gaseous CoOBr⁻, quartet, anion of: bromooxocobalt by ωB97X-D3(BJ) -> Hirshfeld charge on the Co atom 0.02 e, Hirshfeld charge on the O atom -0.58 e, Hirshfeld charge on the Br atom -0.44 e, Hirshfeld spin population on the Co atom 2.39, Hirshfeld spin population on the O atom 0.55, Hirshfeld spin population on the Br atom 0.06
gaseous CoCl(OH), name: chloro(hydroxo)cobalt by ωB97X-D3(BJ) -> Hirshfeld charge on the Co atom 0.48 e, Hirshfeld charge on the Cl atom -0.26 e, Hirshfeld charge on the hydroxo ligand -0.22 e, Hirshfeld spin population on the Co atom 2.67, Hirshfeld spin population on the Cl atom 0.12, Hirshfeld spin population on the hydroxo ligand 0.21
gaseous Co(C2H4), name: (ethylene)cobalt by ωB97X-D3(BJ) (remark: a ground state's spin is unsure) -> Hirshfeld charge on the Co atom 0.09 e, Hirshfeld charge on the ethylene ligand -0.09 e, Hirshfeld spin population on the Co atom 1.25, Hirshfeld spin population on the ethylene ligand -0.25
gaseous Co(MeCp)(CO)2⁻, doublet, anion of: dicarbonyl(methylcyclopentadienyl)cobalt by ωB97X-D3(BJ) -> Hirshfeld charge on the Co atom -0.05 e, Hirshfeld charge on the methylcyclopentadienyl ligand -0.47 e, Hirshfeld charge on each carbonyl ligand -0.24 e, Hirshfeld spin population on the Co atom 1.20, Hirshfeld spin population on the methylcyclopentadienyl ligand 0.15, Hirshfeld spin population on each carbonyl ligand -0.18
gaseous CoO(OH)⁻, quartet, anion of: hydroxooxocobalt by ωB97X-D3(BJ) -> Hirshfeld charge on the Co atom 0.02 e, Hirshfeld charge on the lone O on the central Co -0.61 e, Hirshfeld charge on the hydroxo ligand -0.40 e, Hirshfeld spin population on the Co atom 2.43, Hirshfeld spin population on the lone O on the central Co 0.50, Hirshfeld spin population on the hydroxo ligand 0.07
gaseous Co(CO)2(NO)(NH3)⁺, doublet, cation of: amminedicarbonyl(nitrosyl)cobalt by ωB97X-D3(BJ) -> Hirshfeld charge on the Co atom 0.21 e, least positive Hirshfeld charge on one carbonyl ligand 0.15 e, most positive Hirshfeld charge on one carbonyl ligand 0.16 e, Hirshfeld charge on the nitrosyl ligand 0.15 e, Hirshfeld charge on the ammine ligand 0.34 e, Hirshfeld spin population on the Co atom 1.77
gaseous Co(allyl)(CO)3⁻, doublet, rearranged, anion of: (allyl)tricarbonylcobalt by ωB97X-D3(BJ) -> Hirshfeld charge on the Co atom -0.08 e, Hirshfeld spin population on the Co atom 0.87
gaseous CoCl(CO)⁺, quartet, cation of: carbonylchlorocobalt by ωB97X-D3(BJ) -> Hirshfeld charge on the Co atom 0.72 e, Hirshfeld charge on the Cl atom -0.05 e, Hirshfeld charge on the carbonyl ligand 0.33 e, Hirshfeld spin population on the Co atom 2.71, Hirshfeld spin population on the Cl atom 0.26, Hirshfeld spin population on the carbonyl ligand 0.03